Simulation summary

compound; case; method; remark; result
gaseous AlH(NCO); name: hydrido(isocyanato)aluminium; CCSD(T)//ωB97X-D3(BJ); not checked against measurements; "VIE 8.14 eV; ionization energy (adiabatic) 7.28 eV; vertical EA 1.27 eV; adiabatic electron affinity EA_ad 1.70 eV; anion vertical detachment energy 2.07 eV"
gaseous NO; name: nitric oxide; B2GP-PLYP-D3(BJ)//ωB97X-D3(BJ); not checked against measurements; "VIE 9.69 eV; ionization energy (adiabatic) 9.34 eV; anion vertical detachment energy 0.57 eV"
gaseous BH2(OH); name: hydroxyborane; r²SCAN-D4//ωB97X-D3(BJ); not checked against measurements; "VIE 11.60 eV; ionization energy (adiabatic) 10.67 eV"
gaseous ZnMe(NMe2); name: (dimethylamido)(methyl)zinc; CCSD(T)//ωB97X-D3(BJ); not checked against measurements; VIE 7.63 eV